Computed values

Within DFT-PBEsol, Y substituting for Mg (site 1 of 2) in MgZn2O3 [P3m1] (1 in 6) is found to have a substitution energy of -0.55 eV.
Ti_Nb in AlB2-type niobium diboride (under +1.2% of biaxial strain in the (0001) plane, 1 in 8) was studied in PET-OMAD-S (machine-learned potential), where its substitution energy equals -1.10 eV.
Within DFT-PBEsol, Mn_W in wolfram [Im3̄m, #229] (1 in 32) is found to have a substitution energy of 0.65 eV.
Within DFT-r2SCAN, Cd_In in indium metal [Fm3̄m, #225] (1 in 27) is found to have a substitution energy of 0.14 eV.
Within MACE-MPA-0 (machine-learned potential), Mo_V in VRu₂Fe [Fm3̄m, #225] (1 in 8) is found to have a substitution energy of 1.05 eV.
Within MACE-MPA-0 (machine-learned potential), Sb_Cd in cadmium indium oxide [I4₁/amd, #141] (1 in 4) is found to have a substitution energy of 1.11 eV.
Cl substituting for C (site 1 of 2) in W2C [P-31m] (1 in 9) was studied in LAK (remark: doubtful: it includes the strain energy of another functional's geometry), where its substitution energy equals 5.80 eV.
Within MACE-MPA-0 (machine-learned potential), As_C (next to 1 Si and 3 Ti) in TiSiC₂ [P6₃mc, #186] (1 in 16) is found to have a substitution energy of 1.53 eV.
Within DFT-PBE, In_Si (site 2 of 2) in SnGe₂Si₃N₈ [C2, #5] (1 in 6) (remark: doubtful: the cell isn't fully relaxed) is found to have a substitution energy of 4.48 eV.
Within MACE-MPA-0 (machine-learned potential), S_N (next to 1 Ge and 2 Si) in ordered Ge₀.₅Si₂.₅N₄ [I4̄, #82] (1 in 16) is found to have a substitution energy of 3.01 eV.
Within DFT (LDA), Y_Lu in fluorite-type lutetium dihydride (1 in 8) (remark: doubtful: it includes the strain energy of another functional's geometry) is found to have a substitution energy of -0.07 eV.
Within DFT-r2SCAN, As_S (next to 2 Zr) in calcium zirconium sulfide [Pnma, #62] (1 in 24) (remark: doubtful: it includes the strain energy of another functional's geometry) is found to have a substitution energy of 2.71 eV.
Within DFT-PBE, O_N in germanium(IV) nitride [I4̄3d, #220] (1 in 16) is found to have a substitution energy of -0.83 eV.
Fe_W (site 2 of 4) in ordered WSe₁.₂₅Te₀.₇₅ [Pm, #6] (1 in 8) was studied in rVV10, where its substitution energy equals 1.42 eV.
Sb_Zr in a sheet of TiZrNTe₂ (1 in 7) was studied in r2SCAN+D3(BJ) (remark: doubtful: it includes the strain energy of another functional's geometry), where its substitution energy equals 5.11 eV.
Bi_Ge in GeSi₅ [P3̄m1, #164] (1 in 6) was studied in DFT-PBE, where its substitution energy equals 1.71 eV.
Bi_Mg in MgGaAlO₄ [Imma, #74] (1 in 4) was studied in PET-OMat-S (machine-learned potential), where its substitution energy equals 6.67 eV.
Within DFT-PBE, Li substituting for Na in Cs2NaInF6 [Fm-3m] (1 in 4) is found to have a substitution energy of 0.11 eV.
Within MACE-MPA-0+D3(BJ) (machine-learned potential), S_Te in In₃GaTeSe₃ [P3m1, #156] (1 in 4) is found to have a substitution energy of -0.78 eV.
S_As (site 3 of 4) in Al₆PAs₄Sb [P3m1, #156] (1 in 16) was studied in PW91 (remark: doubtful: it includes the strain energy of another functional's geometry), where its substitution energy equals 0.17 eV.
Substitutional vanadium on the Mo site in ordered W₀.₅Mo₀.₅O₃ [P4cc, #103] (1 in 4) was studied in DFT-PBE, where its substitution energy equals 0.86 eV.
Within DFT-r2SCAN, Sc_Mo in WMoSTe₃ [P3m1, #156] (1 in 4) (remark: doubtful: it includes the strain energy of another functional's geometry) is found to have a substitution energy of -0.28 eV.
Within r2SCAN+D3(BJ), C_As (6-fold site) in diarsenic trisulfide [C2/m, #12] (1 in 12) (remark: doubtful) is found to have a substitution energy of 2.64 eV.
Within DFT-PBEsol, Cl_O in ordered Mg₀.₅Zn₀.₅O [R3̄m, #166] (1 in 14) is found to have a substitution energy of 4.84 eV.
Cu_Zn in hexagonal indium zinc sulfide [P6₃mc, #186] (1 in 6) was studied in r2SCAN+rVV10 (remark: doubtful: it includes the strain energy of another functional's geometry), where its substitution energy equals 1.92 eV.
Ga substituting for Tl in antiperovskite Y3TlC [Pm-3m] (1 in 8) was studied in DFT-PBEsol, where its substitution energy equals 0.23 eV.
Within PET-MAD-S 1.6 (machine-learned potential), P_Ge in zinc-blende Si₀.₅Ge₀.₅ (1 in 16) is found to have a substitution energy of 0.12 eV.
Within PET-OMAD-S (machine-learned potential), Ge_Sb in La₅Sb₃ [P6₃/mcm, #193] (1 in 12) is found to have a substitution energy of 0.70 eV.
Within PET-OMat-S+D3(BJ) (machine-learned potential), As_P in cubic indium(III) phosphide [F4̄3m, #216] (1 in 16) is found to have a substitution energy of 0.08 eV.
Sn_Si (site 5 of 7) in MoCoNi₃Si₇ [R3m, #160] (1 in 21) was studied in DFT-PBEsol (remark: doubtful: it relaxed to a cell whose proportions differ from the given one's by over 8%), where its substitution energy equals 1.23 eV.
Within DFT-PBE, P_Te in wurtzite magnesium telluride [P6₃mc, #186] (1 in 18) (remark: doubtful: it includes the strain energy of another functional's geometry) is found to have a substitution energy of 2.13 eV.
Ge_Al (site 2 of 4) in GaAl₄PSb₄ [R3m, #160] (1 in 16) was studied in DFT-PBEsol, where its substitution energy equals 1.19 eV.